First-principles data

HSE06 ΔSCF on r2SCAN+rVV10 geometries predicts that a C atom (in C4H10BO2; bonded to 3 H and C; one of 2 alike) of the adsorbed product of the step O-H* + B(OEt)3 → O-B(OEt)2* + EtOH on α-cristobalite SiO2(101) with 4.9 single silanols per nm² (coverage 0.61 per nm²) (remark: not checked against measurements; the product may have lower forms) has a core-level C 1s binding-energy shift (relative to C bonded to 3 H and C in gaseous B(OEt)3) of -0.20 eV.

DFT-r2SCAN predicts that molecular N$_2$ at an interstitial site in a-Ga-Zn-O (Ga:Zn atomic ratio 5:1) (charge 0, as an N2 molecule, with N bonded to no metal, and N bonded to no metal) (remark: a learned potential made the glass) has a highest harmonic wavenumber of the defect's atoms, with the host held of 2384 cm-1.

DFT-r2SCAN predicts that the recoil ejection of I from the surface of (2×1)-reconstructed Si(100) surface with one H per dimer atom, of which 1.7 per nm² are then replaced with I (kick along the outward normal to the I atom, which has 1 I-Si bond to the surface and is outermost, 1.18 nm² cell at 0 K) (remark: Bader's method divides the host's own bonds unreliably) has a mean Bader charge of the Si bonded to it (before the kick) of 0.34 e.

ωB97M-V/SMD//B3LYP-D4 predicts that the aqueous oxidation of the Si-B bond of SiF3-BH3⁻ (a cluster model of boron-doped silicon) by peracetic acid (3 further explicit waters, etchant at 1 mol/L, multistep oxidation) (remark: this method missed its lab check) has a Gibbs energy of the reactant complex relative to the separated reactants (25 °C) of 25.8 kJ/mol, a Gibbs energy of the intermediate relative to the separated reactants (adduct, 25 °C) of 94.6 kJ/mol, a Gibbs energy of the second transition state relative to the separated reactants (B-O forms, Si-B breaks, O-O breaks and H transfer, 25 °C) of 116.4 kJ/mol and a Gibbs energy of the product complex relative to the separated reactants (25 °C) of -430.9 kJ/mol.

HISS predicts that O-deficient site (V_O) with added F close to the a-La$_2$O$_3$/a-SiO$_2$ interface (2.4 Å into the amorphous La2O3 from interface 1) (remark: one site in one model; shallow levels aren't counted; includes a wider rearrangement of the stack) has a stable charge with the Fermi level at the VBM of amorphous La2O3 of 1 e and a stable charge with the Fermi level at the CBM of amorphous La2O3 of -1 e.

DFT-HSE06 gives Mg on Al's site next to Zr on Al's site in α-Al2O3 in R-3c (in its lowest form at each charge) (remark: the supercell may bias an open shell's anisotropy; not checked against measurements) a transition level above the valence band top at a hydrostatic volume change of -1.5% (+1/0) of 0.363 eV, a transition level above the valence band top at a hydrostatic volume change of +1.5% (+1/0) of 0.413 eV, a transition level above the valence band top at -2% biaxial strain in the (001) plane (+1/0) of 0.244 eV, a transition level above the valence band top at +2% biaxial strain in the (001) plane (+1/0) of 0.334 eV, a transition level above the valence band top at -1% strain under uniaxial stress along [100] in the most favourable orientation (+1/0) of 0.360 eV and a transition level above the valence band top at +1% strain under uniaxial stress along [100] in the most favourable orientation (+1/0) of 0.384 eV.

DFT-HSE06 gives Pt on Al's site in wurtzite AlN in P63mc (charge +1, spin 1, about C3v symmetry, nucleus: Al with 4 N at 1.88 to 1.94 Å, 3.22 Å from the atom with the most spin, mean of 3 alike) a quadrupole coupling eQVzz/h of ²⁷Al of 3.91 MHz, a field-gradient asymmetry η of 0.84, a net spin on the atom (in its Voronoi cell) of 0.004 electrons, a net s spin on the atom (in its PAW sphere) of 0.001 electrons, a net p spin on the atom (in its PAW sphere) of 0.002 electrons and a net d spin on the atom (in its PAW sphere) of 0.001 electrons.

DFT-r2SCAN gives a Pd-on-N substitution in TiAlN$_2$ in I4$_1$/amd (an ordered alloy) (remark: not checked against measurements) a solution energy (against bulk Pd and N2) of 8.56 eV.

optB88-vdW//rev-vdW-DF2 gives Al(CH$_3$)$_2$Cl adsorbate on Al/Sc-terminated Al$_3$Sc(111) with a preadsorbed Me-amd density of 2.5 nm⁻² (2.03 nm² cell, Me-amd: N,N'-dimethylacetamidinate) (remark: the same calculation in rev-vdW-DF2 missed its lab check on clean surfaces; an adsorbed state may be short-lived; the clean surface's cell may differ in width; it binds differently on the clean surface) a change in adsorption energy from the clean surface (positive if weaker) of 0.12 eV.

DFT-PBEsol gives in-plane Sn diffusion at the Cu(111)/TiN(111) coincidence interface (N-terminated TiN) (matched at 4:3 surface cells, rotated by 30°, TiN strained by -2.4% and -2.4%) (remark: the same calculation in r2SCAN missed its lab check; an idealized interface) a segregation energy from its most stable site in bulk Cu (negative if bound) of 0.02 eV.

DFT-HSE06 gives N on O's site in bixbyite In2O3 in Ia-3 (net spin 2 μB at charge +3 and 1 μB at charge +2) (remark: the host also self-traps holes; from an extrapolated curve; such barriers missed their lab check, and real ones can be far lower) a Marcus capture barrier (hole capture at charge +2) of 0.00 eV.

PBEsol on HSE06 geometries gives an Y-on-Hf substitution paired with a Si-on-Hf substitution in HfO$_2$ (hafnium(IV) oxide) in Pca2$_1$ (charge 0, spin 1/2, about C1 symmetry, nucleus: Hf with 7 O at 2.08 to 2.34 Å, 3.38 Å from the atom with the most spin) (remark: a lower, rearranged state exists; the electron may be partly the host's own; the isotropic part lacks core polarization) an isotropic ¹⁷⁷Hf hyperfine coupling a of -10.9 MHz and an axial ¹⁷⁷Hf hyperfine coupling b (A∥ = a + 2b) of 0.33 MHz.

r2SCAN+rVV10 gives an unsupported (100) nanosheet comprising 6 cationic layers of orthorhombic Pca21-ZrO$_2$ (polar axis c, 1×2 cell, bare, doped with 1 La for Zr and 1 F for O per 51 Å² cell, dopants in the second cation layer) (remark: not checked against measurements) a mean effective coordination number of La of 6.7, a mean bond length of La of 2.375 Å, a mean Bader charge of La of 2.16 e, a mean number of cations bound to F of 3, a mean bond length of F of 2.340 Å and a mean Bader charge of F of -0.83 e.

r2SCAN + one-dimensional multiphonon theory with HSE06 coupling gives a Hg-on-Ti substitution in rutile (titanium(IV) oxide) (net spin 0 μB at charge 0 and 1 μB at charge -1, in a metastable form at charge 0) (remark: one charge is never the lowest (negative U); depends on the cell's size; from an extrapolated curve; such values missed their lab check badly, and real capture can be far faster) a direct multiphonon capture cross-section at 300 K (electron capture at charge 0) of 1.7e-18 cm².

PBEsol on r2SCAN geometries predicts that Rh migration by the vacancy mechanism in WSi2 in I4/mmm (on W's site, paired with a vacancy of W, rich limits set by the pure elements or spontaneous vacancies, ignoring other compounds) (remark: the same calculation in r2SCAN missed its lab check; may not be converged with the cell's size; an upper bound; diffusion in real samples may be far faster) has an activation energy of diffusion with equilibrium vacancies (W-rich) of 9.59 eV and an activation energy of diffusion with equilibrium vacancies (Si-rich) of 8.25 eV.

DFT-r2SCAN gives substitutional Nb on the Ir site in amorphous Ir$_{45}$Ta$_{55}$ (mean over sites) (remark: not checked against measurements; a learned potential made the glass; some hops end in hardly any well; only 1 site gave a value; sites were chosen for an easy hop of the host's atom) a barrier to hop into a neighbouring Ir vacancy of 0.15 eV.